DFT results

Formula & Symmetry & Theory & Result \\
\hline
SnFr2Cl4 & I4/mmm, No. 139 & r2SCAN + SOC & hole-band spin splitting 0.00 meV; valence-band spin-splitting constant 0.00 eV Å; conduction-band spin splitting Δ_c 0.00 meV; conduction-band spin-splitting coefficient α 0.00 eV Å \\
C14H20ClIrN2S & P-1, No. 2 & r2SCAN + SOC & hole-band spin splitting 0.00 meV; valence-band spin-splitting constant 0.00 eV Å; conduction-band spin splitting Δ_c 0.00 meV; conduction-band spin-splitting coefficient α 0.00 eV Å \\
Rb3Ca2Cl7 & I4/mmm & r2SCAN + SOC & hole-band spin splitting 0.00 meV; valence-band spin-splitting constant 0.00 eV Å; conduction-band spin splitting Δ_c 0.00 meV; conduction-band spin-splitting coefficient α 0.00 eV Å \\
NaTeF5 (sodium pentafluorotellurate(IV)) & Pnma, No. 62 & r2SCAN + SOC & hole-band spin splitting 0.00 meV; valence-band spin-splitting constant 0.00 eV Å; conduction-band spin splitting Δ_c 0.00 meV; conduction-band spin-splitting coefficient α 0.00 eV Å \\
TlLiO & Pmmn, No. 59 & r2SCAN + SOC & hole-band spin splitting 0.00 meV; valence-band spin-splitting constant 0.00 eV Å; conduction-band spin splitting Δ_c 0.00 meV; conduction-band spin-splitting coefficient α 0.00 eV Å \\
VK2SeS2 & P-1, No. 2 & r2SCAN + SOC & hole-band spin splitting 0.00 meV; valence-band spin-splitting constant 0.00 eV Å; conduction-band spin splitting Δ_c 0.00 meV; conduction-band spin-splitting coefficient α 0.00 eV Å \\
C4H6AgN3O3S & P-1, No. 2 & r2SCAN + SOC & hole-band spin splitting 0.00 meV; valence-band spin-splitting constant 0.00 eV Å; conduction-band spin splitting Δ_c 0.00 meV; conduction-band spin-splitting coefficient α 0.00 eV Å \\
CoSbP & P21/c & r2SCAN + SOC & hole-band spin splitting 0.00 meV; valence-band spin-splitting constant 0.00 eV Å; conduction-band spin splitting Δ_c 0.00 meV; conduction-band spin-splitting coefficient α 0.00 eV Å \\
Tl5NaBr6 & C2/m, No. 12 & r2SCAN + SOC & hole-band spin splitting 0.00 meV; valence-band spin-splitting constant 0.00 eV Å; conduction-band spin splitting Δ_c 0.00 meV; conduction-band spin-splitting coefficient α 0.00 eV Å \\
HgAu2S2 & C2/m & r2SCAN + SOC & hole-band spin splitting 0.00 meV; valence-band spin-splitting constant 0.00 eV Å; conduction-band spin splitting Δ_c 0.00 meV; conduction-band spin-splitting coefficient α 0.00 eV Å \\
CdP2 (cadmium diphosphide) & I4122, No. 98 & r2SCAN + SOC & hole-band spin splitting 11 meV; conduction-band spin splitting Δ_c 0.00 meV \\
HfAg2TeO6 & Fm-3m, No. 225 & r2SCAN + SOC & hole-band spin splitting 0.00 meV; valence-band spin-splitting constant 0.00 eV Å; conduction-band spin splitting Δ_c 0.00 meV; conduction-band spin-splitting coefficient α 0.00 eV Å \\